* Mg2ZnO3 (I4/mmm), +1.5% biaxial strain in the (001) plane: PBEsol K_0 154 GPa
* orthorhombic VTiSi4 (#22): PET-OMat-S (machine-learned potential) K_0 157 GPa
* cubic K4HBr3 (#221): PBEsol K_0 15 GPa
* matlockite-type BaFCl (#129): PET-OMAD-S (machine-learned potential) K_0 45 GPa; vs expt.: bulk modulus = 62 GPa